{"formula": "Zn2SSe", "sg": "P3m1", "case": "P3m1-ordered, unlike-pair fraction 25%", "xc": "Stillinger-Weber (force field)", "energy measured from that of the P3m1 ordering with an unlike-pair fraction of 38% [meV atom⁻¹]": -1.093}
{"formula": "Fe3Co2Ni", "sg": "P4/mmm", "xc": "PW91", "density of states N(E) averaged over approximately EF ± 0.2 eV [states/eV per atom]": 1.066, "spin polarization near EF [%]": -70.52, "maximum local spin moment [μ_B]": 2.813}
{"formula": "Sn3SiC4", "sg": "P-43m", "xc": "MS2", "remark": "doubtful: the k-points may have missed a band edge, or a crossing of bands", "effective mass of electrons [m_e]": 0.60}
{"formula": "Co4Hf4Si7", "sg": "I4/mmm", "case": "+2% strain applied along the [001] axis", "xc": "MACE-MPA-0 (machine-learned potential)", "V/N [Å^3/atom]": 14.0}
{"formula": "MgPbGe2N4", "sg": "Cm", "case": "under an applied pressure of 8 GPa", "xc": "PBE0@PBE", "calculated smallest direct gap [eV]": 3.018}
{"formula": "Ba2HfZrO6", "sg": "Fm-3m", "case": "under an applied pressure of 6 GPa", "xc": "DFT (PBE)", "effective mass of electrons [m_e]": 0.48}
{"formula": "α-mercury sulfide", "xc": "PET-MAD-S 1.6+D3(BJ) (machine-learned potential)", "elastic stiffness coefficient c44 [GPa]": 18.44, "Poisson's ratio (Hill)": 0.285, "expt.": "C44 = 21.4 GPa (α (cinnabar), single crystal, constant electric field)"}
{"formula": "NbWO4", "sg": "Cmmm", "xc": "DFT (PBE)", "distance from W to its farthest first-shell neighbor [Å]": 2.055}